We ran rev-vdW-DF2//r²SCAN+rVV10 on the removal of one surface atom as SiI2(g) on Si(100) slab with I surface coverage of 3.4 atoms per square nanometre, built from the bare p(2×2) surface with buckled dimers (1.18 nm² supercell) (remark: not checked against measurements; an upper bound) and found that its removal energy (at the easiest site found, with any ligands taken from the surface) is 5.08 eV.

When the removal of one surface atom as Si(g) on H-saturated 4H-SiC(000-1) (one H on each topmost C) after 24.4 O/nm² of adsorption (0.98 nm² supercell) is calculated with RPBE//r²SCAN+rVV10 (remark: not checked against measurements; a rebuilt layer, which a real surface needn't reach; an upper bound; on the hexagonally stacked one of this polytype's two terraces), the removal energy (at the easiest site found, with any ligands taken from the surface) is 10.91 eV.

We ran HSE06//r²SCAN+rVV10 on the removal of one surface atom as GaF(g) on initially bare GaAs(110), after adsorbing 4.4 F per nm² (1.35 nm² cell) (remark: not checked against measurements; a rebuilt layer, which a real surface needn't reach; an upper bound) and found that its removal energy (at the easiest site found, with any ligands taken from the surface) is 2.94 eV.

When the removal of one surface atom as NH3(g) on GaN(10-10), with one OH on each top Ga and one H on each top N, after adsorbing 6.1 HCl per nm² (0.99 nm² cell) is calculated with HSE06//r²SCAN+rVV10 (remark: not checked against measurements; a rebuilt layer, which a real surface needn't reach; an upper bound), the removal energy (at the easiest site found, with any ligands taken from the surface) is 1.06 eV.

When the removal of one surface atom as H2O(g) on α-quartz SiO2(10-10) with 7.6 vicinal silanols per nm², after adsorbing 4.6 HF per nm² (1.31 nm² supercell) is calculated with r²SCAN+rVV10 (remark: not checked against measurements; an upper bound), the removal energy (at the easiest site found, with any ligands taken from the surface) is 0.48 eV.

We ran r²SCAN+rVV10 on the removal of one surface atom as CO2(g) on diamond(111), with one H on each top C atom, after adsorbing 18.3 O per nm² (0.88 nm² supercell) (remark: not checked against measurements; an upper bound) and found that its removal energy (at the easiest site found, with any ligands taken from the surface) is 2.28 eV.

When the removal of one surface atom as TiCl4(g) on clean TiO2-terminated tetragonal SrTiO3(001) surface after substitution of 5.0 O nm⁻² by 2 Cl each (1.21 nm² supercell) is calculated with r²SCAN+rVV10 (remark: not checked against measurements; a rebuilt layer, which a real surface needn't reach; an upper bound), the removal energy (at the easiest site found, with any ligands taken from the surface) is 3.40 eV.

We ran rev-vdW-DF2//r²SCAN+rVV10 on the removal of one surface atom as MoBr2(g) on initially bare Mo(100), after adsorbing 15.2 Br per nm² (0.79 nm² cell) (remark: not checked against measurements; a rebuilt layer, which a real surface needn't reach; an upper bound; r2SCAN+rVV10's magnetism here may be an artefact) and found that its removal energy (at the easiest site found, with any ligands taken from the surface) is 4.34 eV.

We ran RPBE//r²SCAN+rVV10 on the removal of one surface atom as ZrCl(g) on formerly bare ZrN(100) after exchanging 4.8 N per nm² for Cl at 3 Cl per N (0.84 nm² supercell) (remark: not checked against measurements; a rebuilt layer, which a real surface needn't reach; an upper bound) and found that its removal energy (at the easiest site found, with any ligands taken from the surface) is 4.72 eV.

We ran RPBE//r²SCAN+rVV10 on the removal of one surface atom as AuCl(g) on initially bare Au(100), after adsorbing 3.0 Cl per nm² (1.34 nm² cell) (remark: not checked against measurements; an upper bound) and found that its removal energy (at the easiest site found, with any ligands taken from the surface) is 1.85 eV.